Calculated properties

Q: What does r2SCAN give for the (110) surface of Sr2MgAu [P4/mmm] (10.8 Å film)?
A: The electron work function is 2.57 eV.

Q: What does HSE12 give for a neutral phosphorus monovacancy (V_P) (4-fold site) in Ca2MgPt7P3 [I-4m2] (26 atoms per supercell)?
A: The near-Fermi-level density of states (DOS, window half-width ≈ 0.4 eV) is 0.209 states/eV per atom.

Q: What does mBEEF give for Al6NP4As [Pm]?
A: The calculated maximum gap around the Fermi energy is 0.720 eV and the calculated E_LUMO − E_HOMO is 0.720 eV.

Task: estimate the HSEsol result for the (100) face of NaO [Immm] (t_film = 12.5 Å).
Answer: ionization energy 4.07 eV

Task: estimate the HSE06 result for MgScPtAu [F-43m] (remark: doubtful: it includes the strain energy of another functional's geometry).
Answer: formation energy -0.96 eV per atom

Q: What does SevenNet-0+D3(BJ) (machine-learned potential) give for neutral antisite tin on the hafnium sublattice (Sn_Hf) (site 2 of 2) in Hf2TiSnS8 [P3m1] (pure-element reservoirs, 36-atom supercell)?
A: The ΔEf is 3.49 eV.

Q: What does AM05 give for neutral antisite tantalum on the tungsten sublattice (Ta_W) (8-fold site) in TaW2Mo4 [I4mm] (pure-element reservoirs, 35-atom supercell) (remark: doubtful: it includes the strain energy of another functional's geometry)?
A: The ΔEf is -0.56 eV.

Q: What does LDA give for ZrTaAlC [Imm2]?
A: The calculated band gap is 0.00 eV.

Task: estimate the N12 result for a neutral Si-on-Pt antisite in PtNi2Si3 [R3m] (24-atom cell, from the pure elements) (remark: doubtful: it includes the strain energy of another functional's geometry).
Answer: ΔEf 0.29 eV

Task: estimate the r2SCAN result for the (010) face of MgZn4Se4Te [Cm] (t_film = 6.1 Å).
Answer: calculated band gap 2.51 eV

Task: estimate the HSE06 result for a lithium-on-zinc substitution (Li_Zn) in a sheet of ZnMoO4 (1/6 substitution) (remark: doubtful).
Answer: ionization energy 8.94 eV

Q: What does rVV10 give for a sheet of W3Mo2S10 [Cm] (1 layer)?
A: The EA is 4.27 eV.

Task: estimate the r2SCAN result for Mn substituting for Ni in Mg2Ni3As [R-3m] (1 in 12).
Answer: energy of substitution 0.43 eV

Q: What does MS1 give for a boron-on-carbon substitution (B_C) in MgZr3C2 [P63/mmc] (1/12 substitution)?
A: The near-Fermi-level density of states (DOS, window half-width ≈ 0.4 eV) is 0.531 states/eV per atom.

Task: estimate the TASK result for NiCl2 [P63mc] (remark: doubtful).
Answer: conduction-band effective mass 1.84 m_0

Task: estimate the BEEF-vdW result for the (101) face of Hf5MoRu4 [P4/mmm] (t_film = 12.6 Å).
Answer: near-Fermi-level density of states (DOS, window half-width ≈ 0.2 eV) 0.599 states/eV per atom

Q: What does HSE06 give for the (110) face of Heusler YPd2Sn (t_film = 9.5 Å)?
A: The electron work function is 3.37 eV.

Task: estimate the AM05 result for Ta substituting for Ti (site 2 of 2) in Zr2Ti3VC6 [P4/mmm] (1 in 12) (remark: doubtful: it includes the strain energy of another functional's geometry).
Answer: energy of substitution -0.16 eV

Q: What does r2SCAN+rVV10 give for Al substituting for Ni in NiWO4 [P2/c] (1 in 4) (remark: not the ground state; doubtful: it includes the strain energy of another functional's geometry)?
A: The energy of substitution is -3.80 eV.

Q: What does PET-OMat-S (machine-learned potential) give for a neutral chlorine monovacancy (V_Cl) in a sheet of Cu2MoCl6 (pure-element reservoirs, 36-atom supercell)?
A: The ΔEf is 2.11 eV.

Task: estimate the PBEsol result for a film with its surfaces parallel to the (10-10) planes of TiV2 (around 13 angstroms thick, outermost vanadium swapped out for niobium).
Answer: average nearest-neighbor distance 2.530 Å, vertical distance between the top and bottom atoms 11.83 Å and nearest-neighbour separation between a substitutional atom and the host film 2.589 Å

Task: estimate the MACE-MPA-0 (machine-learned potential) result for Zr2Au2AlGa [P-4m2].
Answer: bulk modulus B0 107 GPa

Task: estimate the PBEsol result for a niobium-on-tantalum substitution (Nb_Ta) in Ta4CuGa [P4/mcc] (1/16 substitution).
Answer: near-Fermi-level density of states (DOS, window half-width ≈ 0.4 eV) 0.737 states/eV per atom

Q: What does HSE06 give for a neutral Bi vacancy in LaTl2BiSe4 [P2/m] (32-atom cell)?
A: The calculated maximum gap around the Fermi energy is 0.953 eV.